Computed values

Crystal & Space group & Method & Result \\
\hline
Pt$_4$RbSn$_{12}$ & No. 204 & r2SCAN & atomic volume 25 A^3/atom \\
(11$\bar{2}$2) HfZr surface & No. 187 & r2SCAN & vacuum work function 3.6 eV \\
thorium monoxide & No. 225 & Eliashberg theory (on r2SCAN's linear response, with PBEsol's spin-orbit correction) & Sommerfeld coefficient γ (r2SCAN, SOC-corrected where applicable) 2.19 mJ/(mol K²); anisotropic Eliashberg Tc with the r2SCAN functional (incl. SOC correction, if any) 0.2 K; electron-phonon mass enhancement parameter λ 0.36; superconducting transition temperature from isotropic Eliashberg theory 0.2 K; London penetration depth λ$_L$ in the clean limit 38 nm; clean-limit coherence length (r2SCAN, with any SOC correction) 5231 nm \\
(103) Ge$_4$La$_3$Pd$_4$ surface & No. 71 & r2SCAN & vacuum work function 3.1 eV \\